{"compound": "H-transfer step from adsorbed SiHF3 to the Ir(100) surface, SiHF3* → SiF3* + H*", "method": "optB88-vdW//rev-vdW-DF2", "remark": "the same calculation in rev-vdW-DF2 missed its lab check; it probably has a faster way to split; no saddle was found on the path; a reactant or product has no intact minimum", "top of the proposed energy profile, with the gas-phase reactant as the zero of energy [eV]": -0.27}
{"compound": "fragmentation of surface-bound Al(CH3)3 into Al(CH3)2 and CH3 adsorbates on Al-terminated Al3Ti(110) after preadsorption of 17.9 × 10¹⁴ Ti atoms/cm²", "system": "1.4 nm² cell", "method": "rev-vdW-DF2", "remark": "this method missed its lab check on clean surfaces' barriers; the surface itself rearranges; the program warned about an electronic state; no saddle was found on the path", "top of the proposed energy profile, with the gas-phase reactant as the zero of energy [eV]": -3.19}
{"compound": "breakdown of RhCl(PF3)2* into RhCl(PF3)* and PF3* on an Rh(211) surface carrying a preadsorbed Si layer of 4.5 atoms per nm²", "system": "1.78 nm² cell", "method": "RPBE//rev-vdW-DF2", "remark": "no saddle, as the path falls straight to the products; further bonds break past the saddle", "top of the proposed energy profile, with the gas-phase reactant as the zero of energy [eV]": -2.25}
{"compound": "breakdown of Mo(C6H6)2* into Mo(C6H6)* and C6H6* on an Mo(321) surface carrying a preadsorbed H layer of 10.8 atoms per nm²", "system": "1.67 nm² cell", "method": "RPBE//rev-vdW-DF2", "remark": "no saddle, and the path may rise further", "top of the proposed energy profile, with the gas-phase reactant as the zero of energy [eV]": 0.16}
{"compound": "the reaction Ru(dmbd)(CO)3* → Ru(CO)3* + dmbd* on Al-terminated RuAl(100) precovered with 22.3 Ru per nm²", "system": "1.61 nm² cell, dmbd: 2,3-dimethylbutadiene", "method": "RPBE//rev-vdW-DF2", "remark": "the surface itself rearranges; may include the slab's own magnetism; the layer rearranges into a higher form than its reference, and a lower one may exist; the search may have missed a lower arrangement of the layer; no saddle was found on the path", "top of the proposed energy profile, with the gas-phase reactant as the zero of energy [eV]": -2.20}
{"compound": "reaction AlH(CH3)2* → Al(CH3)2* + H* on Al-terminated γ-TiAl(110) precovered with 3.7 CH3CH(CH3)O per nm²", "system": "1.37 nm² cell", "method": "optB88-vdW//rev-vdW-DF2", "remark": "the same calculation in rev-vdW-DF2 missed its lab check on clean surfaces' barriers; the layer rearranges into a higher form than its reference, and a lower one may exist; the search may have missed a lower arrangement of the layer; the barrier may be far too high, as the top wasn't joined to the reactant; any barrier to entering the layer is left out; no saddle, as the path falls straight to the products; further bonds break past the saddle", "top of the proposed energy profile, with the gas-phase reactant as the zero of energy [eV]": -0.86}
{"compound": "reaction SiH3N(CH3)2* → N(CH3)2* + SiH3* on Si-terminated C54-TiSi2(111) precovered with 3.7 N(CH3)2 per nm²", "system": "1.36 nm² cell", "method": "optB88-vdW//rev-vdW-DF2", "remark": "the same calculation in rev-vdW-DF2 missed its lab check on clean surfaces' barriers; the layer rearranges into a higher form than its reference, and a lower one may exist; the barrier may be far too high, as the top wasn't joined to the reactant; no saddle, as the path falls straight to the products", "top of the proposed energy profile, with the gas-phase reactant as the zero of energy [eV]": 0.57}
{"compound": "bond-breaking step O3* → O2* + oxygen adatom on ruthenium (0001) with a preadsorbed CH2CHCHCH2 density of 2.0 nm⁻²", "system": "1.02 nm² cell", "method": "optB88-vdW//rev-vdW-DF2", "remark": "the same calculation in rev-vdW-DF2 missed its lab check on clean surfaces' barriers; no saddle, as the path falls straight to the products; a reactant or product has no intact minimum; further bonds break past the saddle", "top of the proposed energy profile, with the gas-phase reactant as the zero of energy [eV]": -3.89}
{"compound": "reaction Co(tmeda)Cl2* → Co(tmeda)Cl* + Cl* on Si-terminated CoSi2(111) precovered with 8.1 H per nm²", "system": "1.49 nm² cell, tmeda: tetramethylethylenediamine", "method": "rev-vdW-DF2", "remark": "this method missed its lab check on clean surfaces' barriers; the layer has a lower arrangement that the search missed; the barrier may be far too high, as the path may not begin at the reactant's lowest pose; the barrier may be far too high, as the top wasn't joined to the reactant; no saddle, as the path falls straight to the products", "top of the proposed energy profile, with the gas-phase reactant as the zero of energy [eV]": -2.22}
{"compound": "SiH2Cl2(ads) → SiHCl2(ads) + H(ads) on NbSi2(10-12) (Si termination, F precoverage 16.3 nm⁻²)", "system": "1.53 nm² cell", "method": "RPBE//rev-vdW-DF2", "remark": "the layer has a lower arrangement that the search missed; the surface itself rearranges; counts from the reactant's rearranged layer; may include a further rebuilding of the surface; no saddle, and the path may rise further; the top lies below the separated reactants or products", "top of the proposed energy profile, with the gas-phase reactant as the zero of energy [eV]": 1.49}
{"compound": "MoO2Cl2* dissociation to MoOCl2* + O* on the (110) face of Si-terminated Mo3Si carrying 7.4 CH3 per nm²", "system": "1.35 nm² cell", "method": "optB88-vdW//rev-vdW-DF2", "remark": "the same calculation in rev-vdW-DF2 missed its lab check on clean surfaces' barriers; the layer has a lower arrangement that the search missed; the barrier may be far too high, as the path may not begin at the reactant's lowest pose; the layer rearranges into a higher form than its reference, and a lower one may exist; the barrier may be far too high, as the top wasn't joined to the reactant; no saddle, as the path falls straight to the products", "top of the proposed energy profile, with the gas-phase reactant as the zero of energy [eV]": -0.47}
{"compound": "reaction Al(acac)Cl2* → Al(acac)Cl* + Cl* on Al/Cu-terminated θ-CuAl2(101)", "system": "acac: acetylacetonate", "method": "RPBE//rev-vdW-DF2", "remark": "no saddle, as the path falls straight to the products", "top of the proposed energy profile, with the gas-phase reactant as the zero of energy [eV]": 0.71}
{"compound": "Al(CH3CH(CH2)CH3)3* → Al(CH3CH(CH2)CH3)2* + CH3CH(CH2)CH3* on Al/Ni-terminated NiAl(110) with 7.3 CO nm⁻² preadsorbed", "system": "1.64 nm² cell", "method": "r2SCAN+rVV10//rev-vdW-DF2", "remark": "the same calculation in rev-vdW-DF2 missed its lab check on clean surfaces' barriers; the barrier may be far too high, as the top wasn't joined to the reactant; any barrier to entering the layer is left out; no saddle, as the path falls straight to the products", "top of the proposed energy profile, with the gas-phase reactant as the zero of energy [eV]": -0.07}
{"compound": "reaction AlH2(Cp)* → AlH2* + (Cp)* on Al-terminated Ni2Al3(10-11)", "method": "r2SCAN+rVV10//rev-vdW-DF2", "remark": "the same calculation in rev-vdW-DF2 missed its lab check; an earlier saddle may be higher; no saddle was found on the path", "top of the proposed energy profile, with the gas-phase reactant as the zero of energy [eV]": -2.29}